Simulation summary

With LAK on r²SCAN geometries, we obtain for an O atom (bonded to 4 In; 2.48 Å from the defect) at interstitial H (charge -1; as H on metal; nearest metals In at 1.8 Å, In at 1.9 Å, In at 2.6 Å, Zn at 3.2 Å and In at 3.6 Å) in a-InGaZnO4 (cooling rate 270 K/ps) (remark: such values missed their lab check; a learned potential made the glass; usually not the lowest form at this charge; the sign means little, as η is near 1) an electric quadrupole coupling constant C_Q of the O-17 nucleus of -2.35 MHz.